Calculated properties

Compound, Symmetry, System, Functional, Remark, Result
InP, F-43m, "Ca_In at the (111) CTB, rotational twin, defect charge q = -1", r2SCAN (VASP), not checked against measurements; uncertain by about 0.005 eV from the potential step across the fault, "dopant segregation energy at the site closest to the fault plane, taken from the side of the polar fault with the lower dopant energy, negative values meaning segregation is favored -0.034 eV"
Ru, P63/mmc, "step edge parallel to [-12-10] (vicinal tilt toward (0001)) between (10-11) terraces, 9-fold coordinated Ru atom (cutoff 3.15 Å) on the unreconstructed (20-23) vicinal surface, monolayer-high steps, 10.8 Å wide terraces with closely spaced top two planes, edge termination second lowest in PBEsol energy, with 7-fold coordinated Ru as its least coordinated atom", DFT (PBEsol), -, z − z_bulk (z along the outward normal of the vicinal surface) -0.03 Å; average bond length change relative to bulk -0.8 %; centre of the occupied d band (ε_d − E_F) -2.69 eV
sapphire (Al2O3), -, "complex of aluminum-site germanium and an oxygen vacancy, lowest-energy configuration for each charge state", hybrid DFT (HSE06), not checked against measurements, "change in charged-state formation energy at E_F = VBM, q = -1, hydrostatic ΔV/V = -1.5% 220 meV; change in charged-state formation energy at E_F = VBM, q = -1, hydrostatic ΔV/V = +1.5% -226 meV; strain-induced shift in formation energy under +2% in-plane biaxial strain on (001), q = -1, E_F = E_VBM -746 meV; E_form(ε = -1%) − E_form(ε = 0), uniaxial σ ∥ [100], q = -1, E_F = E_V, lowest-energy orientation 71 meV; E_form(ε = +1%) − E_form(ε = 0), uniaxial σ ∥ [100], q = -1, E_F = E_V, lowest-energy orientation -139 meV"
gaseous YH(vinyl)2, -, name: hydridodivinylyttrium, ωB97M-V//ωB97X-D3(BJ), -, positive-ion energy change on relaxing from the neutral's geometry (ion undergoes rearrangement) -3.57 eV; anion energy change on optimisation from the neutral molecule's geometry -0.21 eV
gas-phase ion-pair dissociation e⁻ + CoHF2 → CoHF⁺ + F⁻ + e⁻, -, -, ωB97M-V//ωB97X-D3(BJ), not checked against measurements; spin-contaminated, reaction threshold energy from thermochemistry at 0 K 10.74 eV
c-Si, -, "complex of a substitutional antimony dopant and a hydrogen interstitial defect, N↑ − N↓ equivalent to 0 μB at q = +2 and 1 μB at q = +1", HISS, one charge is never the lowest (negative U); the pair isn't bound at some charges; such values missed their lab check, "vertical emission energy for recombination of a conduction band electron with the defect in charge state +2 0.46 eV; vertical optical transition energy for electron ionization at q = +1 0.62 eV; E_em^vert (h⁺ capture, initial q = +1) 0.81 eV; optical ionization energy (vertical) for hole detrapping from charge +2 0.97 eV"
cross-layer O_TeV_Te complex in suspended monolayer 2H-MoTe2, -, -, hybrid DFT (HSE06), "a lower bound, as the guest's own compounds aren't counted; not checked against measurements", "formation energy of the neutral defect under Mo-rich conditions, with μ_O referenced to O2 gas -0.34 eV; formation energy of the neutral defect under Te-rich conditions, with μ_O referenced to O2 gas 0.66 eV"
the reaction CHCHCHCHC* → CHCHC* + C2H2* on Mo(321), -, -, harmonic transition-state theory on optB88-vdW//rev-vdW-DF2, the same calculation in rev-vdW-DF2 missed its lab check on barriers, "log10 k_fwd (s⁻¹) at 200 °C 5.3; log10 k_fwd (s⁻¹) at 300 °C 6.7; log10 k_fwd (s⁻¹) at 400 °C 7.6; lg(k_rev/s⁻¹) at 300 °C, site-normalised, unit coverages 0.7"
low-cristobalite SiO2 (101) facet terminated by single silanols at 4.9/nm², -, "Ga atom (in C2H6GaO3; bonded to 2 C, and to 2 O of the surface) of the adsorbed product of the step O-GaMe2* + O3 → O-GaMe(CH2-OOOH)* (earlier: GaMe3 binds at O-H and loses Me as CH4), surface concentration Γ = 0.61 nm⁻²", HSE06 ΔSCF on r2SCAN+rVV10 geometries, not checked against measurements; the product may have lower forms, XPS shift ΔE_B of Ga 2p3/2 relative to Ga with 3 C neighbours in trimethylgallium vapour 0.23 eV
"In-Ga-Zn oxide (amorphous, 5:1:6 metal atomic ratio)", -, "O atom (bonded to 2 Ga and 1 Zn; 2.92 Å from the defect) at an O vacancy (charge +2; the missing O was bonded to 2 In and 2 Zn; nearest metals Zn at 1.9 Å, In at 2.2 Å, In at 2.3 Å, Zn at 2.6 Å and Ga at 3.2 Å)", LAK on r2SCAN geometries, such values missed their lab check; a learned potential made the glass, electric quadrupole coupling constant C_Q of the O-17 nucleus 5.53 MHz
the reaction CHCCHCCH* → CHCCH* + CHC* on Si-terminated PtSi(011) (axes b < a < c), -, -, rev-vdW-DF2, this method missed its lab check; a much lower path may exist, "forward barrier E_a,fwd, referenced to the adsorbed reactant 2.22 eV"
the reaction SiH3I* → SiH2I* + H* on Si-terminated ZrSi2(021) (axes c < a < b), -, -, optB88-vdW//rev-vdW-DF2, the same calculation in rev-vdW-DF2 missed its lab check, "forward barrier E_a,fwd, referenced to the adsorbed reactant 0.29 eV; transition-state energy relative to the gas-phase reactant -0.31 eV"
gas-phase reaction ZnCl2(SMe2) → ZnCl2 + Me2S, -, -, ωB97M-V//PBE0-D3(BJ), not checked against measurements, reaction enthalpy for bond cleavage at 298 K 70.7 kJ mol⁻¹; ΔG_rxn at 298 K and 1 bar 33 kJ mol⁻¹; ΔG_rxn at 500 K and 1 bar 6 kJ mol⁻¹; ΔG_rxn at 700 K and 1 bar -21 kJ mol⁻¹
RbAgF3, I4/mcm, geometry optimized at the r²SCAN level, LAK + Boltzmann transport with a constant mean free path, the same calculation in r2SCAN missed its lab check; the mean Hall coefficient's sign depends on the scattering that is assumed, "ordinary R_H at 295 K (H ∥ a, low-field limit, negative if electron-like) -6.72 ×10⁻¹⁰ m³/C; ordinary weak-field Hall coefficient at 295 K with the field along the c axis (negative for electron-like carriers) 3.23 ×10⁻¹⁰ m³/C; orientationally averaged weak-field ordinary Hall coefficient at 295 K -3.41 ×10⁻¹⁰ m³/C"
RuAl, Pm-3m, Mn on Ru's site, DFT (r2SCAN), -, q_Bader(Mn) 0.12 e; local magnetic moment on Mn 3.40 μB; trace of the relaxation volume tensor 1.6 Å³; minimum Mn-Al distance 2.67 Å; minimum Mn-Ru distance 2.91 Å
the gas-phase dissociative ionization e⁻ + Pt(MeCp)Me2 → Pt(MeCp)Me⁺ + CH3 + 2 e⁻, -, -, B2GP-PLYP-D3(BJ)//ωB97X-D3(BJ), not checked against measurements, reaction threshold energy from thermochemistry at 0 K 9.32 eV
monoclinic HfO2, P21/c, "interstitial H next to interstitial N, charge 0, C1 symmetry, local vibrational mode: the 2nd highest of 4, a bend or wag of H across its bond to N", DFT (r2SCAN), -, mode kinetic energy fraction on the defect H 0.91; mode kinetic energy fraction on the defect N 0.05; squared amplitude of the normalised mass-weighted eigenvector on one O atom at a distance of 1.48 Å from the defect N 0.04
bare Cu(110) surface, -, "recoil ejection of Cu from the surface, kick along the outward normal to the Cu atom, which has 11 Cu-Cu bonds to the surface and lies 1.14 Å below the highest atom, 0.72 nm² cell at 0 K", r2SCAN+rVV10 on r2SCAN geometries, the same calculation in r2SCAN missed its lab check on differences between elements' cohesive energies, "unrelaxed binding energy of Cu (cost of removal as a neutral atom, all atoms fixed) 5.25 eV"
hydroxylated monoclinic ZrO2(-111) with 4.5 bridging OH nm⁻², -, "reaction [C6H6N]* + Hf(NMe2)4 → NMe2* + [C6H6N]Hf(NMe2)3* (Hf(NMe2)4 = tetrakis(dimethylamido)hafnium) at a full inhibitor layer of aniline (bound by aniline + OH* → C6H6N* + H2O; 2.3 per nm²), 1.33 nm² surface unit cell, gas-phase pressure of 10 Pa", transition-state theory on HSE06-D3(BJ)//r2SCAN+rVV10, "not checked against measurements; from a constrained structure, not a true saddle; the top may be a constrained point on the way into the layer; with estimated vibrations", log10(k/s⁻¹) from the adsorbed state at 250 °C 2.4
decomposition of chemisorbed or physisorbed CH3CHCH2 to surface-bound CH3CHCH and H on Hf/N-terminated HfN(100), -, -, harmonic transition-state theory on rev-vdW-DF2, this method missed its lab check on barriers; the program warned about an electronic state, "log10 k_fwd (s⁻¹) at 200 °C 4.5; log10 k_fwd (s⁻¹) at 300 °C 6.1; log10 k_fwd (s⁻¹) at 400 °C 7.2; lg(k_rev/s⁻¹) at 300 °C, site-normalised, unit coverages 5.9; log10 of the reactive sticking coefficient at 300 °C -3.0"
gas-phase ligand exchange MoH2Cp2 + AlCl3 → MoH2CpCl + AlCpCl2, -, -, transition-state theory with Eckart tunneling on ωB97M-V//ωB97X-D3(BJ), not checked against measurements; the pair may be trapped as a complex, high-pressure-limit log₁₀(reaction efficiency per collision) at 100 °C -22.6; high-pressure-limit log₁₀(reaction efficiency per collision) at 200 °C -17.4; high-pressure-limit log₁₀(reaction efficiency per collision) at 300 °C -14.4; high-pressure-limit log₁₀(reaction efficiency per collision) at 400 °C -12.9
gaseous BCl, -, name: boron monochloride, binary-encounter-Bethe (BEB) theory on Hartree-Fock orbitals with an ωB97M-V threshold, not checked against measurements, maximum total ionisation cross section by electron impact 5.01 Å²; peak position of the electron-impact ionization cross section 68 eV
4H-SiC, P63mc, interstitial Co, r2SCAN with HSE06 band edges, a lower state may be missing; less sure for a partly filled d or f shell; the host's gap may be too narrow, trap level E_t − E_v (+1/+2) 0.33 eV; trap depth E_c − E_t (+1/+2) 2.81 eV
the reaction N2H4* + Cl* → NH2NH* + HCl* on Ni(111), -, -, r2SCAN+rVV10//rev-vdW-DF2, not checked against measurements, reaction energy with each species adsorbed separately 1.33 eV